One triplet O2 molecule in non-crystalline Sc2O3 (at one cell's bottleneck, in a ring of 4 Sc and 4 O atoms, centred 1.1 Å from the nearest atom of the undisturbed glass, closest contact O to Sc 2.21 Å) was studied in rev-vdW-DF2 on r2SCAN+rVV10 geometries (remark: not checked against measurements; a learned potential made the glass; bonds of the glass change; the search can miss sites where the gas takes an electron or reacts; for the intact gas, which may also react with the glass; the gas is partly an ion, which semilocal DFT favours; some of the gas's spin passes to the glass; one of the path's saddles is unconfirmed, so the barrier may be too low; a lower path may be missing), where its barrier to permeation (highest point of the easiest path through the glass, relative to the free gas) equals 3.01 eV and its barrier to diffusion (highest point of the easiest path through the glass, relative to the lowest site) equals 2.36 eV.

Within r2SCAN+rVV10, one N2 molecule in non-crystalline Hf2Si2O5N2 (at one cell's bottleneck, in a ring of 4 Hf, 2 Si, 1 N and 5 O atoms, centred 1.08 Å from the nearest atom of the undisturbed glass, closest contact N to O 2.35 Å) (remark: not checked against measurements; a learned potential made the glass; bonds of the glass change; for the intact gas, which may also react with the glass; the barrier is only a lower bound for its path) is found to have a barrier to permeation (highest point of the easiest path through the glass, relative to the free gas) of 3.72 eV, a barrier to diffusion (highest point of the easiest path through the glass, relative to the lowest site) of 4.29 eV and a zero-point correction to the barrier to permeation of 0.06 eV.

One HF molecule in amorphous SiO_x (x = 1.5) in a supercell of composition Si44O66 (at one cell's bottleneck, in a ring of 14 Si and 12 O atoms, centred 3.04 Å from the nearest atom of the undisturbed glass, closest contact H to O 2.68 Å) was studied in rev-vdW-DF2 on r2SCAN+rVV10 geometries (remark: not checked against measurements; the glass is a bond-switching model; a lower path may be missing), where its barrier to permeation (highest point of the easiest path through the glass, relative to the free gas) equals -0.24 eV and its barrier to diffusion (highest point of the easiest path through the glass, relative to the lowest site) equals 0.26 eV.

One HCl molecule in non-crystalline TiSi2O6 (at one cell's bottleneck, in a ring of 2 Ti, 4 Si and 6 O atoms, centred 1.8 Å from the nearest atom of the undisturbed glass, closest contact H to O 2.14 Å) was studied in PBE0-D3(BJ) on r2SCAN+rVV10 geometries (remark: not checked against measurements; a learned potential made the glass; for the intact gas, which may also react with the glass), where its barrier to permeation (highest point of the easiest path through the glass, relative to the free gas) equals 1.47 eV.

One N2 molecule in non-crystalline GeO2 (at one cell's bottleneck, in a ring of 8 Ge and 8 O atoms, centred 2.1 Å from the nearest atom of the undisturbed glass, closest contact N to O 2.56 Å) was studied in rev-vdW-DF2 on r2SCAN+rVV10 geometries (remark: not checked against measurements; a learned potential made the glass; the top is approximate, as no saddle converged), where its barrier to permeation (highest point of the easiest path through the glass, relative to the free gas) equals 0.78 eV and its barrier to diffusion (highest point of the easiest path through the glass, relative to the lowest site) equals 1.05 eV.

One CO molecule in non-crystalline GeSe2 was studied in rev-vdW-DF2 on r2SCAN+rVV10 geometries (remark: not checked against measurements; a learned potential made the glass; in some cells a lower path may be missing, or one of the path's saddles is unconfirmed, so the barrier may be too low, or what the saddle joins is unconfirmed, or the top is approximate, as no saddle converged), where its barrier to permeation (highest point of the easiest path through the glass, relative to the free gas, median over 5 cells) equals 0.55 eV.

One Xe atom in H12Si108 model of a-Si:H with 10% H (at one cell's bottleneck, in a ring of 15 Si atoms, centred 1.26 Å from the nearest atom of the undisturbed glass, closest contact Xe to H 2.64 Å) was studied in r2SCAN on r2SCAN+rVV10 geometries (remark: not checked against measurements; a learned potential made the glass), where its barrier to permeation (highest point of the easiest path through the glass, relative to the free gas) equals 5.03 eV and its barrier to diffusion (highest point of the easiest path through the glass, relative to the lowest site) equals 3.16 eV.

Within r2SCAN on r2SCAN+rVV10 geometries, one H2O molecule in amorphous CaMgSi2O6 (at one cell's bottleneck, in a ring of 3 Ca, 1 Mg, 2 Si and 6 O atoms, centred 1.14 Å from the nearest atom of the undisturbed glass, closest contact H to O 1.37 Å) (remark: not checked against measurements; a learned potential made the glass; bonds of the glass change; for the intact gas, which may also react with the glass; a lower path may be missing) is found to have a barrier to permeation (highest point of the easiest path through the glass, relative to the free gas) of 1.56 eV and a barrier to diffusion (highest point of the easiest path through the glass, relative to the lowest site) of 2.39 eV.